Computed values

| Compound | Space group | Case | Method | Remark | Result |
|---|---|---|---|---|---|
| Zr3RhPd2Al3 | P-62m | (10-10) slab, slab thickness = 12.4 Å | BEEF-vdW | - | mean density of states in a window of roughly ±0.2 eV centred on EF 0.796 states/eV per atom |
| Chevrel-phase Mo3Te4 | - | B_Te (3-fold site), substituted fraction x = 1/16 | BLYP | doubtful: it includes the strain energy of another functional's geometry | substitution energy 2.17 eV |
| La2Fe2Al2C | C2/m | (010) slab, slab thickness = 6.3 Å | HSE06 | - | work function 3.71 eV |
| Al2NP | R3m | (11-20) slab, slab thickness = 5.2 Å | MACE-MPA-0 (machine-learned potential) | - | surface formation energy 0.83 J/m² |
| Ag2GeSbS4 | Pmn21 | - | HISS | - | mean density of states in a window of roughly ±0.4 eV centred on EF 0.087 states/eV per atom |
| Sc4GeBiTe2 | P2/m | - | r²SCAN | - | cell volume per atom 24.9 A^3/atom |
| NiHfAs2 | Pnma | (001) slab, slab thickness = 6.5 Å | TASK | - | work function 4.72 eV |
| InAlPSb | P3m1 | (11-20) slab, slab thickness = 8.5 Å | PBEsol+D3(BJ) | - | EA 3.72 eV |
| TaW4S8Se2 | P1 | - | r²SCAN | doubtful: the average over energy may be far from the value at the Fermi level itself, and can even change the other way | mean density of states in a window of roughly ±0.4 eV centred on EF 0.225 states/eV per atom |
| Rh2Ni2AsP | P4mm | - | SCAN | - | mean density of states in a window of roughly ±0.4 eV centred on EF 0.206 states/eV per atom |
| barium metavanadate | C2/m | (010) slab, slab thickness = 3.7 Å | PBEsol | - | calculated band-gap energy 2.66 eV |
| LaVN2 | P3121 | (10-10) surface, 6.4 Å film | HSE06 | - | calculated band-gap energy 0.00 eV |